Simulation summary

With SevenNet-0 (machine-learned potential), we obtain for a neutral Au vacancy (5-fold site) in La2AgAu3Sn4 (space group P-4m2) (30-atom cell, from the pure elements) a formation enthalpy of 0.5 eV.
With PBEsol, we obtain for a neutral platinum antisite on the nickel site (PtNi) (site 3 of 3) in CoPt3Ni2 (space group C2/m) (36-site supercell, all Δμ = 0 relative to the elemental phases) a formation enthalpy of 0.3 eV.
With PBEsol, we obtain for a neutral vacancy on the oxygen sublattice (VO) in La4Cu2O (space group I4/mmm) (35-site supercell, all Δμ = 0 relative to the elemental phases) a formation enthalpy of 6.5 eV.
Calculations on a neutral palladium antisite on the copper site (PdCu) (site 3 of 7) in Pd3Cu13 (space group Amm2) (palladium-rich, 32 atoms/cell) with PBEsol yield a formation enthalpy of -0.1 eV.
Calculations on a neutral calcium antisite on the barium site (CaBa) (site 1 of 2) in ordered Ba0.75Ca0.25F2 (space group I4/mmm) (24-site supercell, all Δμ = 0 relative to the elemental phases) with r2SCAN yield a formation enthalpy of 0.3 eV.
Calculations on a neutral Ir-on-Ag antisite (site 2 of 3) in Sc6IrAg5 (space group C2/m) (36-atom cell, from the pure elements) with r2SCAN+rVV10 (remark: doubtful: it includes the strain energy of another functional's geometry) yield a formation enthalpy of -1.7 eV.
With PET-MAD-S 1.6 (machine-learned potential), we obtain for a neutral nitrogen interstitial defect (N(i)) in ZrPd2Si2 (space group I4/mmm) (25-site supercell, all Δμ = 0 relative to the elemental phases) a formation enthalpy of 0.4 eV.
Calculations on a neutral vacancy on the zinc sublattice (VZn) (5-fold site) in Sr2Zn3Ga4Si (space group P-4m2) (30-site supercell, all Δμ = 0 relative to the elemental phases) with r2SCAN yield a formation enthalpy of 1.2 eV.
Calculations on a neutral magnesium antisite on the cobalt site (MgCo) (site 4 of 4) in Mg3HfCo8 (space group P3m1) (36-site supercell, all Δμ = 0 relative to the elemental phases) with r2SCAN (remark: doubtful: it includes the strain energy of another functional's geometry) yield a formation enthalpy of 1.5 eV.
With HSE06, we obtain for a neutral vacancy on the oxygen sublattice (VO) in H2Cu3O2F4 (space group P2_1/c) (44-site supercell, all Δμ = 0 relative to the elemental phases) (remark: not the ground state; doubtful: it includes the strain energy of another functional's geometry) a formation enthalpy of 4.7 eV.
With PBEsol, we obtain for a neutral Cd interstitial in CdZn3O4 (space group P21) (32-atom cell, from the pure elements) a formation enthalpy of 1.7 eV.
With MACE-MPA-0 (machine-learned potential), we obtain for a neutral native oxygen interstitial (O(i)) in Sr2ScNbO6 (space group C2/m) (30-site supercell, all Δμ = 0 relative to the elemental phases) a formation enthalpy of 1.0 eV.
Calculations on a neutral sulfur antisite on the phosphorus site (S(P)) in CsVP2S7 (space group C2) (33-site supercell, all Δμ = 0 relative to the elemental phases) with PET-OMat-S (machine-learned potential) yield a formation enthalpy of 2.2 eV.
Calculations on a neutral vacancy on the molybdenum sublattice (VMo) in YZrMo4 (space group F-43m) (24-site supercell, all Δμ = 0 relative to the elemental phases) with LDA (remark: doubtful: it includes the strain energy of another functional's geometry) yield a formation enthalpy of 3.4 eV.
Calculations on a neutral Si interstitial in LaV2Si2C (space group P4/mmm) (24-atom cell, from the pure elements) with HSE06 (remark: doubtful: it includes the strain energy of another functional's geometry) yield a formation enthalpy of 4.7 eV.
With PBEsol, we obtain for a neutral copper interstitial defect (Cu(i)) in ordered Mg0.125Zn0.875S0.125Se0.875 (space group Cm) (32-site supercell, all Δμ = 0 relative to the elemental phases) a formation enthalpy of 2.5 eV.
With r2SCAN+rVV10, we obtain for a neutral vacancy on the silicon sublattice (VSi) (site 4 of 7) in PdNi7GeSi7 (space group Pm) (32-site supercell, all Δμ = 0 relative to the elemental phases) a formation enthalpy of 1.7 eV.
Calculations on a neutral tantalum antisite on the aluminum site (TaAl) in Ta4Al3 (space group P6/mmm) (aluminum-rich, 28 atoms/cell) with r2SCAN yield a formation enthalpy of 1.2 eV.
With vdW-DF-cx, we obtain for a neutral native aluminum interstitial (Al(i)) in BaAuAl6 (space group P4/mmm) (32-site supercell, all Δμ = 0 relative to the elemental phases) (remark: doubtful: it includes the strain energy of another functional's geometry) a formation enthalpy of 1.2 eV.
With LDA, we obtain for a neutral Bi interstitial in Y6CuBi2 (space group P31m) (27-atom cell, from the pure elements) (remark: doubtful: it includes the strain energy of another functional's geometry) a formation enthalpy of -1.6 eV.
With r2SCAN, we obtain for a neutral helium interstitial defect (He(i)) in Ti2VB2 (space group P4/mbm) (30-site supercell, all Δμ = 0 relative to the elemental phases) a formation enthalpy of 3.0 eV.
Calculations on a neutral vacancy on the beryllium sublattice (VBe) in MgBeCd2Te4 (space group Cm) (48-site supercell, all Δμ = 0 relative to the elemental phases) with PET-OMat-S (machine-learned potential) yield a formation enthalpy of 1.1 eV.
Calculations on a neutral vacancy on the boron sublattice (VB) (site 2 of 3) in Ta2NbMoB4 (space group Amm2) (24-site supercell, all Δμ = 0 relative to the elemental phases) with r2SCAN yield a formation enthalpy of 1.9 eV.
With r2SCAN, we obtain for a neutral vacancy on the antimony sublattice (VSb) in Ga4NP2Sb (space group Pmm2) (32-site supercell, all Δμ = 0 relative to the elemental phases) a formation enthalpy of 0.1 eV.